formula  space group  functional  result
LiCe₂ScS₅  No. 36  r2SCAN  electron effective mass 0.73 m_0
Ba2MgAg4Ge3  P-4m2  r2SCAN  Bader partial charge averaged over Ba sites 1.26 e; Bader partial charge averaged over Mg sites 1.41 e; Bader partial charge averaged over Ag sites -0.61 e; Bader partial charge averaged over Ge sites -0.50 e